| Compound | Space group | Case | Method | Remark | Result | experiment |
|---|---|---|---|---|---|---|
| GaInTl2Se4 | I-42m | - | GGA-PBE | - | hole effective mass (harmonic mean over directions) 0.621 mₑ; mixing enthalpy with respect to I4/mcm TlInSe2 and I4/mcm TlGaSe2 0.618 meV per atom | - |
| In | R-3m | neutral H interstitial defect, 27-atom cell, μ_i = μ_i(pure element) | r²SCAN | - | defect formation energy 0.9 eV | - |
| Ga4PN3 | P-43m | Sb substitutional on N, sublattice concentration 1/12 | GGA-PBEsol | - | calculated highest occupied to lowest unoccupied eigenvalue gap 0.000 eV | - |
| AlHgCdPd | Pm | - | GGA-PBE | - | average DOS within approximately ±0.4 eV of the Fermi level 0.327 states/eV per atom | - |
| VPtNi | Imm2 | (100) surface, 6.6 Å film | GGA-PBEsol | - | WF 4.7 eV | - |
| ZrSnS2Se2 | P2/m | - | PBE+D3(BJ) | doubtful | average DOS within approximately ±0.2 eV of the Fermi level 0.157 states/eV per atom | - |
| GaAl3N4 | Pm | Mg substituting for Al (site 3 of 3), 1 in 12 | GGA-PBEsol | - | ΔE_sub 3.3 eV | - |
| 2H-WSSe | P63mc | nanosheet, layer count 1 | r2SCAN+D3(BJ) | doubtful | VBM depth below vacuum 5.3 eV | - |
| (10-10)-oriented 3R-CuLaO2 surface | - | 6.7 Å thick film | GGA-PBE | - | electron affinity χ 3.9 eV | - |
| (010)-oriented AlGa3N2P2 surface | Cm | 3.5 Å thick film | r²SCAN | - | calculated lowest direct band-gap energy E_dir 3.086 eV | - |
| (010)-oriented MgCaC4 surface | Cm | 3.7 Å thick film | GGA-PBE | - | electron affinity χ 3.5 eV | - |
| GaAs | - | Si substitutional on As, x_Si = 25% | r²SCAN | - | cell parameter a 5.653 angstrom; mean dopant-site bond length (CN = 4) 2.402 angstrom | - |
| (100)-oriented MnP-type NiSi surface | Pnma | 7.8 Å thick film | vdW-DF-C09 | - | WF 4.8 eV | NiSi (Pnma): work function = 4.84 eV (approximate value) |
| (0001)-oriented phenacite-type Ge3N4 surface | - | 4.6 Å thick film | LDA | - | electron affinity χ 5.9 eV | - |
| Sn3S4Se2 | C2/m | sheet, 2 layers | rVV10 | - | calculated lowest direct band-gap energy E_dir 0.798 eV | - |
| HfZrO4 | P21 | (100) surface, 5.0 Å film | GGA-PBE | doubtful: it includes the strain energy of another functional's geometry | surface energy σ 1.6 J/m² | - |